Calculated properties

Co migration by the vacancy mechanism in MoC (P-6m2) (on C's site, paired with a vacancy of C) was studied in optB86b-vdW on r²SCAN geometries (remark: not checked against measurements), where its solute–vacancy binding enthalpy at 0 K (positive when the pair is bound) equals 0.67 eV.